PET-OMat-S (machine-learned potential) run on MgHg3Te4 [P-4m2, No. 115] finished: bulk modulus B_0 = 33 GPa
r2SCAN+rVV10 run on Ti2NbMo3 [R-3m, No. 166] finished: V/N = 17.1 Å³ per atom
DD-RSH-CAM run on α-quartz silicon dioxide [P3221, No. 154] finished: computed bandgap = 10.77 eV [measured: band gap = 8.9 eV (α-quartz)]
HSE06 run on ε-triiron nitride, spins up-down-up-down finished: total magnetic moment per atom = 0.00 μB per atom [measured: Fe3N (ε, P6322): saturation moment per atom = 1.5 μB]